DFT results

Q: What does PBEsol on HSE06 geometries give for a Ni(Zr) center in baddeleyite (zirconium dioxide) (charge +1, spin 1/2, about C1 symmetry, nucleus: Zr with 7 O at 2.04 to 2.42 Å, 2.42 Å from the atom with the most spin) (remark: not checked against measurements; a lower, rearranged state exists)?
A: The ⁹¹Zr quadrupole coupling constant CQ is -44.3 MHz.